First-principles data

Q: What does ωB97M-V//ωB97X-D3(BJ) give for the gas-phase ion-pair formation e⁻ + CH2OMe → HCHO⁺ + CH3⁻ + e⁻ (parent molecule: methoxymethyl radical) (remark: not checked against measurements)?
A: The thermochemical onset at 0 K is 11.08 eV.

Q: What does CCSD(T)//ωB97X-D3(BJ) give for the gas-phase dissociative electron attachment e⁻ + GaCl(AsH3) → GaCl⁻ + AsH3 (remark: not checked against measurements)?
A: The thermochemical onset at 0 K is -0.11 eV.

Task: estimate the B2GP-PLYP-D3(BJ)//ωB97X-D3(BJ) result for F⁻ production by DEA to gas-phase CHF2CF2CHF2 with CHF2CFCHF2 as the neutral fragment (parent molecule: 1,1,2,2,3,3-hexafluoropropane) (remark: not checked against measurements).
Answer: thermochemical onset at 0 K 1.56 eV

Q: What does PBE0-D3(BJ)//ωB97X-D3(BJ) give for dissociative electron ionisation of an isolated OF molecule (products: O, F⁺, 2 e⁻) (remark: not checked against measurements)?
A: The thermochemical onset at 0 K is 19.71 eV.

Q: What does CCSD(T)//ωB97X-D3(BJ) give for the gas-phase dissociative ionization e⁻ + ZnEt(nPr) → ZnEt + nPr⁺ (rearranged) + 2 e⁻ (remark: not checked against measurements)?
A: The thermochemical onset at 0 K is 10.27 eV.

Task: estimate the CCSD(T)//ωB97X-D3(BJ) result for the gas-phase ion-pair formation e⁻ + AuMe2 → AuMe⁺ + CH3⁻ + e⁻ (remark: not checked against measurements).
Answer: thermochemical onset at 0 K 10.41 eV

Q: What does r2SCAN-D4//ωB97X-D3(BJ) give for dissociative ionization of gaseous RuH(CO)4 by electron impact to give RuH(CO)3 + CO⁺ + 2 e⁻ (remark: not checked against measurements)?
A: The thermochemical onset at 0 K is 15.50 eV.

Task: estimate the r2SCAN-D4//ωB97X-D3(BJ) result for the gas-phase ion-pair formation e⁻ + TeI → Te⁺ + I⁻ + e⁻ (remark: not checked against measurements).
Answer: thermochemical onset at 0 K 7.92 eV

Q: What does B2GP-PLYP-D3(BJ)//ωB97X-D3(BJ) give for the gas-phase ion-pair formation e⁻ + LaCl3(OH2) → LaCl2(OH2)⁺ + Cl⁻ + e⁻ (remark: not checked against measurements)?
A: The thermochemical onset at 0 K is 7.32 eV.

Q: What does r2SCAN-D4//ωB97X-D3(BJ) give for Sb–O bond cleavage on electron attachment to gas-phase SbO giving O⁻ and neutral Sb (remark: not checked against measurements)?
A: The thermochemical onset at 0 K is 2.76 eV.

Task: estimate the B2GP-PLYP-D3(BJ)//ωB97X-D3(BJ) result for the gas-phase dissociative electron attachment e⁻ + Cu(OtBu) → Cu + OtBu⁻ (remark: not checked against measurements).
Answer: thermochemical onset at 0 K 0.88 eV

Q: What does B2GP-PLYP-D3(BJ)//ωB97X-D3(BJ) give for the SH⁻ + Y DEA channel of gaseous Y(SH) (remark: not checked against measurements; an atom's spin-orbit lowering may be too small)?
A: The thermochemical onset at 0 K is 1.79 eV.

Task: estimate the r2SCAN-D4//ωB97X-D3(BJ) result for the gas-phase ion-pair formation e⁻ + AlH(OMe) → Al(OMe)⁺ + H⁻ + e⁻ (remark: not checked against measurements).
Answer: thermochemical onset at 0 K 9.48 eV

Q: What does CCSD(T)//ωB97X-D3(BJ) give for the CF3⁻ + P DEA channel of gaseous P(CF3) (remark: not checked against measurements)?
A: The thermochemical onset at 0 K is 0.78 eV.

Q: What does CCSD(T)//ωB97X-D3(BJ) give for the gas-phase dissociative electron attachment e⁻ + CrO2Br → CrO2 + Br⁻ (remark: not checked against measurements; some of this molecule's thresholds have a large triples correction; spin-contaminated)?
A: The thermochemical onset at 0 K is -0.19 eV.

Task: estimate the B2GP-PLYP-D3(BJ)//ωB97X-D3(BJ) result for the gas-phase dissociative ionization e⁻ + GaCl3(SMe2) → GaCl3 + Me2S⁺ + 2 e⁻ (remark: not checked against measurements).
Answer: thermochemical onset at 0 K 9.76 eV

Q: What does CCSD(T)//ωB97X-D3(BJ) give for the gas-phase dissociative ionization e⁻ + SiF(NH3) → Si(NH3) + F⁺ + 2 e⁻ (remark: not checked against measurements)?
A: The thermochemical onset at 0 K is 23.18 eV.

Q: What does ωB97M-V//ωB97X-D3(BJ) give for the gas-phase dissociative electron attachment e⁻ + CBr2 → CBr⁻ + Br (remark: not checked against measurements)?
A: The thermochemical onset at 0 K is 1.18 eV.

Q: What does PBE0-D3(BJ)//ωB97X-D3(BJ) give for the gas-phase dissociative electron attachment e⁻ + MoPhF5 → MoF5⁻ + Ph (remark: not checked against measurements)?
A: The thermochemical onset at 0 K is -1.77 eV.

Task: estimate the CCSD(T)//ωB97X-D3(BJ) result for the gas-phase dissociative electron attachment e⁻ + Pd(CO) → Pd⁻ + CO (remark: not checked against measurements).
Answer: thermochemical onset at 0 K 1.33 eV

Task: estimate the PBE0-D3(BJ)//ωB97X-D3(BJ) result for Ca–Br bond cleavage on electron attachment to gas-phase CaBr giving Br⁻ and neutral Ca (remark: not checked against measurements).
Answer: thermochemical onset at 0 K 0.43 eV

Task: estimate the ωB97M-V//ωB97X-D3(BJ) result for the gas-phase dissociative ionization e⁻ + SiF2(OSiMe3) → SiF2⁺ + OSiMe3 + 2 e⁻ (remark: not checked against measurements).
Answer: thermochemical onset at 0 K 14.28 eV

Q: What does ωB97M-V//ωB97X-D3(BJ) give for the gas-phase ion-pair formation e⁻ + Te(iPr)F → Te(iPr)⁺ + F⁻ + e⁻ (remark: not checked against measurements)?
A: The thermochemical onset at 0 K is 8.34 eV.

Q: What does B2GP-PLYP-D3(BJ)//ωB97X-D3(BJ) give for O⁻ production by DEA to gas-phase BOCl2 with BCl2 as the neutral fragment (remark: not checked against measurements)?
A: The thermochemical onset at 0 K is 4.32 eV.

Q: What does ωB97M-V//ωB97X-D3(BJ) give for I⁻ production by DEA to gas-phase GeHI with GeH as the neutral fragment (remark: not checked against measurements)?
A: The thermochemical onset at 0 K is -0.23 eV.

Q: What does B2GP-PLYP-D3(BJ)//ωB97X-D3(BJ) give for the dissociative attachment process e + LaH2(OH) → H + LaH(OH)⁻ in the gas phase (remark: not checked against measurements)?
A: The thermochemical onset at 0 K is 2.08 eV.

Task: estimate the B2GP-PLYP-D3(BJ)//ωB97X-D3(BJ) result for the gas-phase ion-pair dissociation e⁻ + CBrI2 → CBrI⁺ + I⁻ + e⁻ (remark: not checked against measurements).
Answer: thermochemical onset at 0 K 7.30 eV

Q: What does ωB97M-V//ωB97X-D3(BJ) give for the gas-phase dissociative ionization e⁻ + GaMe(CF3) → Ga(CF3)⁺ + CH3 + 2 e⁻ (remark: not checked against measurements)?
A: The thermochemical onset at 0 K is 9.80 eV.

Task: estimate the ωB97M-V//ωB97X-D3(BJ) result for the gas-phase dissociative ionization e⁻ + Ti(OEt)3 → Ti(OEt)2 + OEt⁺ (rearranged) + 2 e⁻ (remark: not checked against measurements).
Answer: thermochemical onset at 0 K 10.81 eV

Task: estimate the r2SCAN-D4//ωB97X-D3(BJ) result for the gas-phase dissociative electron attachment e⁻ + Ge(vinyl) → Ge + C2H3⁻ (remark: not checked against measurements; an atom's spin-orbit lowering may be too small).
Answer: thermochemical onset at 0 K 2.47 eV

Q: What does r2SCAN-D4//ωB97X-D3(BJ) give for the gas-phase ion-pair formation e⁻ + OEt → MeCHO⁺ + H⁻ + e⁻ (parent molecule: ethoxyl radical) (remark: not checked against measurements; a structure keeps a stray imaginary mode)?
A: The thermochemical onset at 0 K is 10.04 eV.

Task: estimate the PBE0-D3(BJ)//ωB97X-D3(BJ) result for the gas-phase dissociative electron attachment e⁻ + In(vinyl)2 → In(vinyl) + C2H3⁻ (remark: not checked against measurements).
Answer: thermochemical onset at 0 K 0.88 eV